{"compound": "cubic Bi₂Mg₆N", "space_group": "Fm3̄m, No. 225", "method": "PET-OMAD-S (machine-learned potential)", "Voigt–Reuss–Hill shear modulus [GPa]": 14.89, "isotropic Young's modulus in the Voigt–Reuss–Hill (VRH) scheme [GPa]": 40.66, "stiffness matrix element C11 [GPa]": 64.81, "stiffness matrix element C12 [GPa]": 43.39, "stiffness matrix element C44 [GPa]": 18.56, "Poisson's ratio (Voigt–Reuss–Hill average)": 0.366}
{"compound": "tetragonal SbSO", "space_group": "I4/mmm, No. 139", "method": "PBEsol", "mean density of states in a window of roughly ±0.4 eV centred on EF [states/eV per atom]": 0.116, "maximum zone-centre phonon frequency ω_max of the modelled cell [cm⁻¹]": 508.5}
{"compound": "Ta4Pt", "space_group": "Fmmm", "method": "EAM (force field)", "remark": "doubtful: it relaxed to a cell whose proportions differ from the given one's by over 8%", "atomic volume [Å^3/atom]": 18}
{"compound": "NiGe", "space_group": "P63/mmc", "method": "LDA", "minimum optical phonon frequency ω_min at the Γ point (imaginary modes negative) [cm⁻¹]": 177.4}
{"compound": "hexagonal InZnTi₄N₂", "space_group": "P6̄m2, No. 187", "method": "LDA (VWN)", "mean density of states in a window of roughly ±0.2 eV centred on EF [states/eV per atom]": 0.491}
{"compound": "trigonal Hf₂Se₃Te", "space_group": "P3m1, No. 156", "system": "-2.25% uniaxial strain along [1-100]", "method": "r2SCAN+D3(BJ)", "atomic volume [Å^3/atom]": 26}
{"compound": "NbAlN2", "space_group": "I41/amd", "method": "PBEsol", "remark": "without LO-TO splitting", "maximum zone-center phonon frequency (no LO-TO splitting) [cm⁻¹]": 678}
{"compound": "BaSn2F6", "space_group": "Immm", "method": "optB88-vdW", "heat of formation [eV per atom]": -3.0}
{"compound": "K2Li2TeSe", "space_group": "Pmc21", "method": "PBEsol", "electron effective mass [mₑ]": 0.25}
{"compound": "monoclinic NbTaMg₄N₆", "space_group": "C2, No. 5", "method": "r2SCAN", "average high-frequency dielectric constant": 7.830, "long-wavelength refractive index n∞ averaged over polarisation directions": 2.798}
{"compound": "monoclinic Al₂CdBa₂O₆", "space_group": "C2/m, No. 12", "method": "HSE06", "minimum optical phonon frequency ω_min at the Γ point (imaginary modes negative) [cm⁻¹]": -47.96}
{"compound": "tetragonal Al₃PSb₂", "space_group": "I4̄m2, No. 119", "system": "-0.5% biaxial strain in the (110) plane", "method": "PBEsol", "theoretical E_gap [eV]": 0.8}
{"compound": "trigonal CuLaMgP₂", "space_group": "P3m1, No. 156", "method": "PBEsol+D3(BJ)", "minimum optical phonon frequency ω_min at the Γ point (imaginary modes negative) [cm⁻¹]": 122.0}
{"compound": "In4Al2PBi5", "space_group": "P3m1", "method": "r2SCAN", "theoretical E_gap [eV]": 0.0}
{"compound": "wurtzite beryllium sulphide", "method": "r2SCAN+D3(BJ)", "atomic volume [Å^3/atom]": 14}
{"compound": "monoclinic Zn₃MgSe₃Te", "space_group": "Cm, No. 8", "method": "PBEsol", "directionally averaged hole effective mass (harmonic mean) [mₑ]": 0.270, "Voigt–Reuss–Hill shear modulus [GPa]": 21.67, "isotropic Young's modulus in the Voigt–Reuss–Hill (VRH) scheme [GPa]": 57.42, "maximum zone-centre phonon frequency ω_max of the modelled cell [cm⁻¹]": 302.6, "energy of mixing ΔE_mix (reference states: Zn₄Se₃Te and Mg₄Se₃Te, both in space group Cm) [meV atom⁻¹]": 11.34, "Poisson's ratio (Voigt–Reuss–Hill average)": 0.325}
{"compound": "Mg2Cd2Hg2Te3S3", "space_group": "C2", "method": "PET-MAD-S 1.6 (machine-learned potential)", "heat of formation [eV per atom]": -0.7}
{"compound": "rhombohedral Ga₃InTe₂Se₂", "space_group": "R3m, No. 160", "method": "r2SCAN+D3(BJ)", "directionally averaged hole effective mass (harmonic mean) [mₑ]": 0.228}
{"compound": "tetragonal Ge₅S₂Se₃", "space_group": "I4/mmm, No. 139", "method": "MACE-MPA-0 (machine-learned potential)", "remark": "without LO-TO splitting", "maximum zone-center phonon frequency (no LO-TO splitting) [cm⁻¹]": 219}
{"compound": "CaCu4Cd", "space_group": "F-43m", "method": "MACE-MPA-0 (machine-learned potential)", "polycrystalline longitudinal elastic wave velocity vl [km/s]": 4.152, "polycrystalline transverse sound velocity [km/s]": 2.169, "Debye temperature from elastic wave velocities [K]": 286.4}
{"compound": "monoclinic Ag₂Na₃F₄Br", "space_group": "Cm, No. 8", "method": "r2SCAN", "theoretical E_gap [eV]": 2.1}
{"compound": "orthorhombic BiNbTa₄", "space_group": "Amm2, No. 38", "method": "r2SCAN", "atomic volume [Å^3/atom]": 19}
{"compound": "tetragonal MgInZr₂", "space_group": "P4/mmm, No. 123", "method": "BLYP", "atomic volume [Å^3/atom]": 23}
{"compound": "tetragonal Na₅PS", "space_group": "P4/mmm, No. 123", "method": "PBEsol", "heat of formation [eV per atom]": -0.6}